Relaxed structures from a DFT study of interstitial O near the interface of amorphous HfO2 on amorphous InGa3Zn2O8

They can include metastable forms and reference structures, such as a clean host or a free molecule. Learned potentials proposed many of the starting structures, and made any amorphous part.

A periodic cell (Ga30Hf40In10O161Zn20, charge +1, net moment 1 μB), relaxed in r2SCAN:
261
Lattice="11 0 0 0 11 0 0 0 25.96" pbc="T T T"
O 6.204 8.458 0.041
Ga 0.887 4.833 0.17
O 0.673 1.321 0.391
Ga 1.807 9.385 0.531
O 4.186 10.939 0.633
Zn 4.507 1.868 0.691
O 4.477 5.809 0.788
O 0.434 8.149 0.846
O 10.279 5.829 0.921
O 3.398 8.442 0.923
In 9.77 2.393 1.073
O 7.832 9.809 1.313
O 6.287 2.208 1.702
O 1.799 5.518 1.681
O 7.222 5.913 1.665
Zn 7.498 0.628 1.758
Zn 7.115 7.963 1.769
In 9.912 9.706 1.808
O 1.105 10.379 1.963
Ga 1.434 1.293 2.142
Ga 4.51 9.746 2.067
O 3.203 2.038 2.167
Zn 5.632 4.976 2.184
Ga 0.433 6.774 2.253
O 0.613 3.014 2.401
O 9.112 7.7 2.394
O 9.413 0.797 2.475
O 8.89 3.698 2.497
Ga 8.907 5.59 2.53
In 3.373 6.82 2.508
O 6.264 3.088 2.691
Zn 2.632 3.852 2.704
O 5.22 8.048 2.867
O 5.81 0.02 2.962
O 1.629 7.847 3.173
O 4.163 4.952 3.43
O 3.381 10.125 3.49
O 10.586 5.749 3.569
Zn 4.065 0.968 3.696
Ga 1.534 9.649 3.756
Ga 0.187 4.047 3.899
O 10.356 9.592 3.987
O 1.215 0.768 4.085
Zn 8.104 2.918 4.061
O 8.148 6.008 4.291
In 10.142 0.677 4.532
In 9.078 7.904 4.516
Ga 6.767 10.643 4.474
O 1.89 4.196 4.613
Ga 5.454 7.902 4.72
O 7.125 8.873 4.676
O 3.406 6.905 4.912
O 8.075 0.951 4.954
O 10.112 2.984 5
O 3.739 1.958 5.249
O 6.732 3.528 5.228
Ga 3.415 5.064 5.218
Ga 7.198 5.219 5.614
O 1.645 9.348 5.619
O 5.858 6.44 5.724
O 5.901 0.234 5.975
In 1.957 1.258 6.032
Zn 5.1 2.899 6.176
Ga 2.762 8.043 6.171
O 4.586 8.703 6.34
O 9.753 7.892 6.469
O 10.842 0.321 6.57
Zn 0.041 9.297 6.716
Ga 7.469 1.094 6.801
Ga 10.421 3.396 6.802
O 4.083 4.509 6.85
Ga 4.763 10.388 7.122
O 1.051 2.67 7.279
O 10.536 5.145 7.277
O 7.936 5.209 7.324
O 3.057 0.026 7.408
Zn 5.652 7.247 7.432
O 6.306 2.292 7.602
O 9.086 2.3 7.571
Ga 9.117 6.629 7.653
O 2.018 7.446 7.735
O 8.337 10.733 7.781
Ga 9.945 0.606 8.226
O 7.409 7.656 8.22
Zn 0.919 5.874 8.291
O 5.799 10.402 8.618
In 7.681 3.594 8.691
O 0.392 9.824 8.671
Ga 4.194 4.653 8.793
O 4.54 6.65 8.886
Ga 7.454 9.415 8.868
Ga 2.206 10.336 8.907
Zn 1.748 2.663 9.007
O 3.749 2.855 9.141
Zn 5.455 1.527 9.199
O 10.211 6.896 9.222
Ga 2.851 7.386 9.467
O 5.995 4.609 9.591
O 2.367 5.458 9.597
O 3.471 9.174 9.569
O 1.93 0.782 9.957
O 9.913 1.002 10.048
Ga 10.723 8.693 10.035
O 7.177 2.033 10.096
O 8.947 9.324 10.137
In 6.317 6.628 10.197
O 8.863 4.151 10.445
O 6.423 8.819 10.486
O 1.346 7.838 10.609
Ga 9.554 5.861 10.688
Ga 4.867 9.879 10.687
O 4.822 0.699 10.789
O 1.126 3.142 10.751
Ga 8.309 0.914 11.021
Zn 0.496 0.444 11.158
In 3.294 1.995 11.203
O 8.144 6.851 11.18
Ga 1.842 4.8 11.417
Zn 7.22 3.454 11.557
O 3.543 4.022 11.677
O 10.976 5.32 11.69
Ga 7.95 8.791 11.696
O 5.061 6.683 11.865
O 0.085 9.601 11.858
In 10.266 3.135 12.017
O 7.688 10.664 12.214
O 4.514 9.362 12.396
O 8.343 2.088 12.507
Ga 4.729 5.059 12.525
Ga 1.138 8.036 12.502
O 10.963 1.284 12.825
O 2.109 6.316 12.82
O 2.786 0.923 12.912
O 6.242 4.134 12.971
Zn 5.687 8.048 13.194
O 1.282 3.712 13.324
O 10.585 7.402 13.403
O 7.59 8.226 13.387
Zn 10.356 10.397 13.466
Zn 3.45 10.217 13.632
O 9.704 4.189 13.807
Hf 0.245 5.513 13.87
Hf 7.407 0.796 14.084
Hf 1.552 1.931 14.1
O 2.104 8.613 14.061
O 4.295 5.23 14.371
Zn 8.919 7.434 14.537
O 5.719 2.016 14.693
Hf 3.176 6.912 14.705
O 8.912 10.661 14.736
Hf 5.743 4.009 15.034
O 4.914 7.932 14.969
O 0.526 10.79 15.044
O 8.458 2.125 15.335
O 6.114 10.604 15.259
O 1.659 5.657 15.363
O 3.023 2.428 15.491
O 3.292 10.569 15.526
O 7.334 5.054 15.588
O 10.072 5.942 15.614
O 0.387 2.19 15.756
Hf 9.136 4.072 15.806
Hf 9.934 0.838 16.1
Hf 4.597 0.975 16.102
Hf 1.558 9.453 16.142
O 7.944 7.853 16.162
Hf 6.166 8.852 16.409
O 2.692 7.662 16.594
O 10.988 8.102 16.695
O 5.406 3.942 17.018
Hf 1.827 2.981 17.145
O 10.959 4.112 17.057
Hf 0.685 6.202 17.073
O 5.474 7.182 17.544
O 10.123 10.373 17.495
O 5.954 1.202 17.596
O 8.439 4.265 17.721
Hf 9.135 8.483 17.731
Hf 6.854 5.63 17.782
O 9.516 1.825 17.878
O 3.498 1.861 17.882
O 4.94 9.713 17.906
O 7.495 9.695 17.878
O 2.145 10.08 17.89
O 2.189 4.815 18.009
Hf 3.684 8.076 18.412
O 1.045 1.773 18.563
O 8.238 6.839 18.685
Hf 5.285 2.836 18.776
Hf 10.052 3.639 18.894
O 10.752 5.754 18.904
O 1.652 7.5 18.974
Hf 10.068 0.409 19.244
Hf 6.405 10.923 19.189
Hf 2.673 0.485 19.302
O 6.075 4.771 19.406
O 10.133 8.424 19.536
O 3.842 6.46 19.664
O 6.918 2.091 19.786
Hf 1.783 5.608 19.907
O 4.633 0.918 19.983
O 3.259 9.409 20.074
O 8.353 10.794 20.103
O 0.772 10.78 20.178
O 0.731 3.889 20.321
O 8.86 4.518 20.277
O 4.19 3.423 20.406
Hf 9.463 6.491 20.438
O 9.851 2.073 20.457
Hf 0.966 8.759 20.489
O 6.133 9.714 20.897
O 2.372 1.579 21.133
Hf 4.755 5.308 21.133
Hf 7.623 3.232 21.273
O 0.407 6.775 21.263
O 8.053 7.663 21.326
Hf 0.566 2.269 21.506
O 2.671 5.574 21.728
Hf 4.372 9.007 21.828
Hf 8.085 9.619 21.782
O 10.249 9.451 21.911
Hf 4.232 1.976 21.954
O 6.641 4.876 21.982
O 5.3 7.148 22.007
O 2.285 8.419 22.122
O 6.24 2.106 22.504
O 9.137 5.7 22.511
O 4.237 10.929 22.495
O 8.715 2.766 22.928
O 4.232 3.935 22.864
Hf 7.229 6.66 22.939
Hf 1.636 6.746 23.046
O 0.501 3.45 23.115
O 0.42 0.923 23.223
O 7.149 8.706 23.471
O 8.634 10.762 23.45
Hf 10.654 10.131 23.706
Hf 9.691 4.317 23.838
O 0.344 8.183 23.939
O 3.191 1.681 24.041
O 4.246 8.87 23.985
Hf 7.136 2.151 24.386
O 3.093 6.333 24.405
O 0.319 5.765 24.496
O 5.778 5.948 24.495
Hf 3.916 10.798 24.507
O 6.06 0.294 24.723
Hf 1.287 2.142 24.652
Hf 4.139 4.481 24.713
O 8.424 6.662 24.759
O 1.892 10.279 24.909
O 8.054 3.897 25.046
Hf 7.505 9.916 25.11
O 5.426 3.018 25.348
Hf 10.191 7.335 25.347
Hf 4.607 7.444 25.373
O 9.598 9.396 25.424
O 10.698 3.471 25.52
O 2.356 3.794 25.479
Zn 7.229 5.445 25.776
O 8.259 1.221 25.868

A periodic cell (Ga30Hf40In10O161Zn20, charge +1, net moment 1 μB), relaxed in r2SCAN:
261
Lattice="11 0 0 0 11 0 0 0 25.96" pbc="T T T"
O 6.155 8.513 0.026
Ga 0.854 4.853 0.192
O 0.648 1.323 0.395
Ga 1.804 9.39 0.516
O 4.191 10.957 0.64
O 0.558 8.056 0.745
Zn 4.552 1.857 0.785
O 4.444 5.857 0.807
O 10.225 5.809 0.911
O 3.399 8.467 0.939
In 9.751 2.414 1.099
O 7.814 9.814 1.343
O 6.615 3.446 1.6
Zn 7.395 0.683 1.721
O 1.747 5.514 1.723
O 7.276 6.079 1.667
Zn 7.06 8.036 1.751
In 9.897 9.791 1.817
O 1.054 10.366 1.95
Ga 1.41 1.292 2.143
O 6.179 2.277 2.119
Ga 4.478 9.741 2.067
O 3.165 2.042 2.17
Zn 5.66 5.096 2.2
Ga 0.339 6.846 2.267
O 0.555 2.995 2.405
O 9.4 7.749 2.412
O 9.354 0.831 2.509
O 8.832 3.708 2.532
Ga 8.919 5.595 2.536
In 3.312 6.825 2.526
Zn 2.636 3.87 2.662
O 5.189 8.047 2.88
O 5.792 10.986 2.952
O 1.582 7.871 3.186
O 4.193 4.923 3.411
O 3.345 10.149 3.472
O 10.583 5.713 3.585
Zn 4.065 0.982 3.676
Ga 1.509 9.666 3.77
Ga 0.219 4.041 3.911
O 10.369 9.655 4.045
O 1.218 0.779 4.085
Zn 8.158 2.872 4.108
O 8.134 6.089 4.252
Ga 6.783 10.656 4.446
In 9.136 7.936 4.517
In 10.152 0.705 4.561
O 1.924 4.131 4.6
O 7.169 8.886 4.624
Ga 5.506 7.925 4.707
O 3.343 6.852 4.896
O 8.077 0.959 4.985
O 10.115 2.988 5.014
O 6.654 3.578 5.012
Ga 3.437 5.027 5.201
O 3.77 1.924 5.261
Ga 7.19 5.223 5.534
O 1.662 9.353 5.634
O 5.844 6.438 5.689
O 5.917 0.185 5.969
In 1.98 1.256 6.036
Zn 5.14 2.9 6.122
Ga 2.753 8.011 6.152
O 4.586 8.675 6.311
O 9.77 7.887 6.479
O 10.872 0.336 6.593
Zn 0.055 9.303 6.722
Ga 7.46 1.024 6.827
Ga 10.439 3.386 6.821
O 4.122 4.494 6.835
Ga 4.761 10.355 7.111
O 7.935 5.176 7.243
O 1.089 2.694 7.268
O 10.534 5.137 7.289
O 3.071 0.019 7.419
Zn 5.65 7.207 7.414
O 6.338 2.298 7.55
O 9.114 2.289 7.592
Ga 9.117 6.601 7.631
O 2.023 7.437 7.736
O 8.369 10.699 7.787
Ga 9.964 0.598 8.243
O 7.408 7.622 8.212
Zn 0.915 5.877 8.302
O 5.823 10.398 8.59
In 7.698 3.589 8.668
O 0.396 9.818 8.681
Ga 4.207 4.639 8.777
O 4.544 6.633 8.878
Ga 7.46 9.384 8.866
Ga 2.214 10.325 8.911
Zn 1.756 2.656 9.008
O 3.764 2.844 9.135
Zn 5.452 1.533 9.167
O 10.203 6.885 9.218
Ga 2.855 7.372 9.465
O 6.013 4.599 9.571
O 2.369 5.447 9.597
O 3.482 9.161 9.569
O 1.933 0.774 9.957
Ga 10.725 8.681 10.036
O 9.912 0.989 10.063
O 7.174 2.023 10.068
O 8.947 9.304 10.141
In 6.316 6.615 10.198
O 8.86 4.146 10.433
O 6.423 8.808 10.478
O 1.347 7.828 10.608
O 1.124 3.132 10.747
Ga 9.551 5.856 10.686
Ga 4.872 9.87 10.69
O 4.826 0.69 10.761
Ga 8.296 0.909 11.016
Zn 0.501 0.436 11.164
In 3.302 1.983 11.202
O 8.139 6.839 11.186
Ga 1.84 4.786 11.418
Zn 7.206 3.452 11.534
O 3.544 4.011 11.674
O 10.972 5.308 11.69
Ga 7.948 8.783 11.699
O 5.057 6.676 11.862
O 0.088 9.592 11.862
In 10.258 3.127 12.016
O 7.679 10.657 12.21
O 4.525 9.364 12.401
O 8.328 2.088 12.496
Ga 4.723 5.052 12.528
Ga 1.137 8.026 12.504
O 10.957 1.28 12.826
O 2.108 6.307 12.823
O 2.782 0.914 12.908
O 6.239 4.126 12.963
Zn 5.686 8.037 13.197
O 1.285 3.705 13.319
O 10.583 7.391 13.403
O 7.59 8.219 13.392
Zn 10.358 10.392 13.468
Zn 3.45 10.211 13.635
O 9.705 4.178 13.814
Hf 0.245 5.503 13.872
Hf 7.402 0.793 14.084
Hf 1.547 1.924 14.1
O 2.103 8.607 14.063
O 4.298 5.226 14.375
Zn 8.915 7.42 14.543
O 5.713 2.014 14.697
Hf 3.174 6.906 14.711
O 8.912 10.662 14.732
Hf 5.752 4.007 15.034
O 4.912 7.927 14.971
O 0.531 10.799 15.046
O 8.448 2.122 15.335
O 6.114 10.604 15.26
O 1.657 5.648 15.368
O 3.013 2.416 15.494
O 3.293 10.564 15.527
O 7.342 5.05 15.587
O 10.072 5.936 15.616
O 0.37 2.207 15.747
Hf 9.141 4.064 15.815
Hf 9.931 0.841 16.099
Hf 4.596 0.973 16.109
Hf 1.557 9.453 16.144
O 7.939 7.844 16.169
Hf 6.163 8.852 16.413
O 2.687 7.659 16.598
O 10.983 8.102 16.696
O 5.409 3.952 17.02
Hf 1.821 2.986 17.145
O 10.958 4.115 17.071
Hf 0.683 6.203 17.078
O 10.122 10.375 17.493
O 5.957 1.215 17.599
O 5.469 7.191 17.553
O 8.437 4.274 17.731
Hf 9.131 8.485 17.735
Hf 6.85 5.636 17.786
O 9.514 1.831 17.877
O 3.499 1.872 17.885
O 4.936 9.726 17.9
O 7.493 9.697 17.877
O 2.151 10.074 17.891
O 2.187 4.819 18.014
Hf 3.678 8.088 18.419
O 1.046 1.768 18.552
O 8.231 6.846 18.699
Hf 5.282 2.845 18.783
Hf 10.047 3.645 18.905
O 10.745 5.762 18.91
O 1.647 7.509 18.981
Hf 10.068 0.413 19.243
Hf 6.402 10.931 19.188
Hf 2.679 0.488 19.301
O 6.072 4.78 19.412
O 10.125 8.431 19.541
O 3.837 6.47 19.672
O 6.914 2.107 19.798
Hf 1.777 5.616 19.911
O 4.635 0.929 19.982
O 3.261 9.421 20.081
O 8.348 10.807 20.1
O 0.776 10.788 20.173
O 0.733 3.89 20.319
O 8.867 4.525 20.303
O 4.194 3.434 20.424
Hf 9.454 6.502 20.449
O 9.862 2.074 20.453
Hf 0.959 8.769 20.497
O 6.128 9.719 20.885
O 2.377 1.58 21.128
Hf 4.746 5.323 21.146
Hf 7.604 3.252 21.287
O 0.396 6.778 21.268
O 8.055 7.679 21.346
Hf 0.572 2.266 21.505
O 2.661 5.578 21.734
Hf 4.371 9.024 21.84
Hf 8.082 9.635 21.781
O 10.247 9.485 21.903
Hf 4.223 1.993 21.971
O 6.631 4.9 21.991
O 5.285 7.161 22.025
O 2.278 8.422 22.12
O 6.229 2.131 22.527
O 4.257 10.947 22.504
O 9.118 5.723 22.553
O 8.713 2.755 22.924
O 4.231 3.954 22.894
Hf 7.211 6.686 22.961
Hf 1.624 6.752 23.05
O 0.515 3.454 23.111
O 0.418 0.937 23.224
O 7.087 8.753 23.445
O 8.644 10.753 23.473
Hf 10.658 10.147 23.712
Hf 9.704 4.302 23.818
O 0.312 8.192 23.907
O 3.181 1.697 24.026
O 4.203 8.892 23.99
Hf 7.113 2.189 24.409
O 3.081 6.333 24.407
O 0.299 5.771 24.498
O 5.767 5.959 24.528
Hf 3.921 10.823 24.517
O 6.078 0.301 24.732
Hf 1.283 2.151 24.664
Hf 4.128 4.488 24.746
O 8.367 6.82 24.782
O 1.89 10.312 24.908
O 8.024 3.974 24.986
Hf 7.499 9.907 25.101
Hf 10.194 7.358 25.349
O 5.394 2.982 25.393
Hf 4.577 7.459 25.377
O 10.676 3.473 25.521
O 2.334 3.81 25.498
O 9.63 9.445 25.476
Zn 7.271 5.52 25.79
O 8.215 1.29 25.921

A periodic cell (Ga30Hf40In10O161Zn20), relaxed in r2SCAN:
261
Lattice="11 0 0 0 11 0 0 0 25.96" pbc="T T T"
O 6.308 8.366 0.012
Ga 0.897 4.822 0.17
O 1.337 1.286 0.389
Ga 1.808 9.336 0.553
O 4.517 5.737 0.741
O 4.282 10.989 0.652
O 0.596 7.97 0.773
O 10.274 5.79 0.945
O 3.462 8.455 0.915
Zn 4.757 1.883 0.99
In 9.607 2.445 1.037
O 7.666 9.925 1.376
O 1.834 5.444 1.688
O 7.182 5.857 1.714
Zn 7.239 0.817 1.759
Zn 7.085 7.949 1.796
In 9.765 9.831 1.824
O 0.987 10.34 1.948
O 6.211 2.612 2.147
Zn 5.706 4.571 2.086
Ga 4.48 9.767 2.088
Ga 1.479 1.255 2.311
O 3.208 2.029 2.27
Ga 0.498 6.731 2.253
O 9.074 7.758 2.336
O 0.53 2.903 2.359
O 9.305 0.87 2.476
Ga 8.898 5.596 2.53
In 3.466 6.754 2.452
O 8.884 3.71 2.566
Zn 2.659 3.842 2.69
O 5.212 8.072 2.878
O 5.751 0.034 3.018
O 1.694 7.818 3.148
O 4.248 4.905 3.391
O 3.295 10.179 3.447
Zn 7.538 2.851 3.634
O 10.598 5.741 3.551
Ga 1.474 9.608 3.743
Zn 4.102 0.988 3.772
Ga 0.148 4.001 3.841
O 10.295 9.639 3.995
O 1.168 0.715 4.132
O 8.178 6.038 4.292
In 10.065 0.787 4.512
O 1.889 4.208 4.534
In 9.069 7.934 4.492
Ga 6.751 10.612 4.488
Ga 5.441 7.852 4.721
O 7.103 8.85 4.699
O 8.006 0.953 4.949
O 3.443 6.872 4.892
O 10.231 2.94 5.035
O 6.598 3.541 5.113
Ga 3.437 5.024 5.165
O 3.684 1.939 5.324
Ga 7.216 5.175 5.551
O 1.609 9.283 5.601
O 5.884 6.408 5.727
O 5.864 0.207 5.988
In 1.901 1.219 6.068
Ga 2.751 7.998 6.148
Zn 5.055 2.906 6.197
O 4.569 8.668 6.346
O 9.737 7.889 6.459
O 10.811 0.316 6.57
Zn 0.011 9.308 6.703
Ga 7.441 1.09 6.777
Ga 10.439 3.395 6.8
O 4.046 4.519 6.85
Ga 4.737 10.351 7.13
O 1.048 2.652 7.326
O 10.536 5.14 7.297
O 7.938 5.178 7.274
Zn 5.66 7.21 7.423
O 3.026 10.975 7.414
O 6.306 2.308 7.582
O 9.085 2.308 7.57
Ga 9.119 6.605 7.624
O 2.03 7.424 7.735
O 8.31 10.745 7.791
Ga 9.921 0.628 8.217
O 7.406 7.635 8.236
Zn 0.923 5.872 8.296
O 5.778 10.388 8.627
In 7.691 3.595 8.677
O 0.392 9.811 8.672
Ga 4.197 4.655 8.789
O 4.546 6.643 8.893
Ga 7.447 9.406 8.866
Ga 2.196 10.315 8.928
Zn 1.764 2.656 9.032
Zn 5.462 1.521 9.186
O 3.767 2.854 9.151
O 10.202 6.896 9.213
Ga 2.854 7.377 9.468
O 6.009 4.611 9.588
O 2.37 5.453 9.608
O 3.468 9.162 9.599
O 1.95 0.771 9.977
O 9.912 1.004 10.047
Ga 10.718 8.688 10.026
O 7.179 2.034 10.085
O 8.946 9.325 10.139
In 6.328 6.631 10.198
O 8.866 4.155 10.441
O 6.431 8.822 10.495
O 1.338 7.836 10.607
Ga 9.558 5.866 10.681
Ga 4.875 9.881 10.69
O 4.842 0.703 10.793
O 1.134 3.137 10.77
Ga 8.308 0.919 11.019
Zn 0.493 0.455 11.156
In 3.314 1.995 11.215
O 8.151 6.851 11.194
Ga 1.847 4.8 11.428
Zn 7.213 3.462 11.542
O 3.55 4.027 11.686
O 10.982 5.327 11.686
Ga 7.958 8.795 11.701
O 5.077 6.696 11.872
O 0.091 9.614 11.86
In 10.266 3.144 12.018
O 7.695 10.671 12.219
O 4.534 9.379 12.409
O 8.343 2.1 12.501
Ga 4.732 5.073 12.528
Ga 1.144 8.052 12.499
O 10.974 1.299 12.829
O 2.117 6.333 12.821
O 2.806 0.942 12.932
O 6.237 4.13 12.966
Zn 5.699 8.059 13.211
O 1.291 3.732 13.331
O 10.592 7.422 13.4
O 7.603 8.236 13.395
Zn 10.372 10.411 13.473
Zn 3.471 10.233 13.648
O 9.708 4.208 13.798
Hf 0.25 5.534 13.865
Hf 7.412 0.808 14.089
Hf 1.561 1.951 14.108
O 2.113 8.633 14.062
O 4.3 5.252 14.374
Zn 8.922 7.451 14.556
O 5.726 2.029 14.7
Hf 3.181 6.935 14.714
O 8.925 10.682 14.738
Hf 5.744 4.024 15.036
O 4.919 7.956 14.983
O 0.539 10.815 15.051
O 8.463 2.146 15.33
O 6.128 10.622 15.277
O 1.659 5.682 15.359
O 3.028 2.452 15.502
O 3.31 10.588 15.539
O 7.331 5.08 15.566
O 10.068 5.971 15.602
O 0.393 2.216 15.758
Hf 9.131 4.101 15.792
Hf 9.94 0.865 16.105
Hf 4.61 1.001 16.122
O 7.944 7.888 16.179
Hf 1.566 9.474 16.151
Hf 6.165 8.878 16.444
O 2.688 7.679 16.604
O 10.988 8.13 16.701
O 5.415 3.946 17.016
O 10.957 4.143 17.048
Hf 0.687 6.23 17.074
Hf 1.828 3.013 17.155
O 10.122 10.4 17.499
O 5.958 1.209 17.62
O 5.464 7.2 17.553
O 8.43 4.292 17.697
Hf 6.846 5.657 17.791
Hf 9.137 8.508 17.756
O 9.507 1.847 17.879
O 3.502 1.893 17.895
O 4.944 9.726 17.942
O 7.499 9.716 17.918
O 2.16 10.1 17.89
O 2.186 4.858 18.007
Hf 3.67 8.107 18.439
O 1.038 1.798 18.554
O 8.229 6.866 18.693
Hf 5.295 2.856 18.795
Hf 10.037 3.669 18.878
O 10.739 5.8 18.888
O 1.646 7.548 18.999
Hf 10.063 0.43 19.25
Hf 6.419 10.948 19.247
Hf 2.687 0.508 19.311
O 6.059 4.806 19.398
O 10.128 8.471 19.563
O 3.833 6.493 19.691
O 6.929 2.112 19.8
Hf 1.779 5.657 19.917
O 4.644 0.933 19.992
O 3.255 9.44 20.102
O 8.832 4.538 20.236
O 0.775 10.815 20.166
O 8.372 10.822 20.151
O 0.719 3.933 20.275
O 4.206 3.451 20.421
Hf 9.464 6.501 20.441
O 9.831 2.109 20.456
Hf 0.955 8.803 20.545
O 6.164 9.75 20.966
O 2.382 1.644 21.077
Hf 4.75 5.327 21.165
Hf 7.642 3.25 21.299
O 0.405 6.802 21.271
O 8.087 7.698 21.337
Hf 0.564 2.307 21.459
O 2.653 5.585 21.744
Hf 4.386 9.04 21.857
Hf 8.165 9.642 21.852
Hf 4.217 2.002 21.979
O 6.646 4.892 21.972
O 5.324 7.173 22.026
O 10.3 9.515 21.97
O 2.287 8.435 22.163
O 9.143 5.669 22.446
O 6.23 2.123 22.496
O 4.202 10.95 22.501
O 4.258 3.974 22.883
Hf 7.259 6.664 22.936
O 8.663 2.833 22.999
O 0.505 0.911 23.086
O 0.425 3.493 23.067
Hf 1.627 6.76 23.075
O 7.29 8.679 23.535
O 8.708 10.779 23.549
Hf 10.721 10.186 23.818
Hf 9.633 4.404 23.926
O 0.269 8.18 23.949
O 3.155 1.709 23.951
O 4.33 8.922 24.007
Hf 7.08 2.16 24.407
O 3.122 6.37 24.393
Hf 1.238 2.2 24.526
O 0.32 5.765 24.515
O 5.822 5.944 24.477
Hf 3.9 10.854 24.533
O 6.045 0.282 24.642
O 8.521 6.404 24.713
Hf 4.148 4.482 24.759
O 1.926 10.161 24.889
O 8.101 3.808 25.228
Hf 7.495 9.963 25.181
O 5.415 2.987 25.393
O 2.341 3.831 25.396
Hf 10.179 7.34 25.403
Hf 4.652 7.452 25.352
O 10.745 3.427 25.549
O 9.573 9.352 25.559
O 0.005 0.869 25.826
Zn 7.198 5.409 25.821
O 8.112 1.18 25.91
